{"compound": "a Si dangling bond (backed by two Ge and one O) near the interface of HfO2/SiO2 on Si0.75Ge0.25(001) strained to Si", "system": "0.4 Å into the Si0.75Ge0.25 from interface 4, the lower (001) face of Si0.75Ge0.25 against SiO2, total charge 0, reaction: Si-H + H2O → Si-OH + H2", "method": "DFT-r2SCAN", "remark": "one path at one site in one model; the products have a lower arrangement; not checked against measurements", "final-state energy relative to the isolated neutral passivated site and gas-phase H₂O [eV]": -0.38}
{"compound": "As dangling-bond centre with one As, one Ga and one In neighbour near the interface of Al₂O₃ and As-terminated In₀.₅Ga₀.₅As(001)", "system": "1.3 Å into the In0.5Ga0.5As from interface 1, the upper As-terminated (001) face of In0.5Ga0.5As against Al2O3, total charge 0, reaction: As-H + H2O → As-OH + H2", "method": "r²SCAN+rVV10", "remark": "one path at one site in one model; an end point may not be fully relaxed; the path dips below its end; not checked against measurements", "final-state energy relative to the isolated neutral passivated site and gas-phase H₂O [eV]": -0.19}
{"compound": "N3≡Ga• dangling bond near the Al₂O₃/Al₀.₂₅Ga₀.₇₅N(0001) interface", "system": "0.9 Å into the Al0.25Ga0.75N from interface 1, the Ga face, (0001), of Al0.25Ga0.75N against Al2O3, total charge 0, reaction: Ga-H + H2O → Ga-OH + H2", "method": "RPBE", "remark": "one path at one site in one model; the products have a lower arrangement; not checked against measurements", "final-state energy relative to the isolated neutral passivated site and gas-phase H₂O [eV]": 1.34}
{"compound": "O_3≡Si• defect near the SiO₂/Si(001) interface (model 2)", "system": "2.6 Å into the amorphous SiO2 from interface 1, total charge 0, reaction: Si-H + H2O → Si-OH + H2", "method": "RPBE", "remark": "one path at one site in one model; the products have a lower arrangement; not checked against measurements", "final-state energy relative to the isolated neutral passivated site and gas-phase H₂O [eV]": -0.31}
{"compound": "SiO₂/Si₀.₇₅Ge₀.₂₅(001) interface with the Si₀.₇₅Ge₀.₂₅ strained to Si", "system": "Si dangling bond (backed by two Si and one Ge, a model of the Pb1 centre) near the interface, 1.0 Å into the Si0.75Ge0.25 from interface 1, total charge 0, reaction: Si-H + H2O → Si-OH + H2", "method": "DFT-r2SCAN", "remark": "one path at one site in one model; the products have a lower arrangement; not checked against measurements", "final-state energy relative to the isolated neutral passivated site and gas-phase H₂O [eV]": 0.38}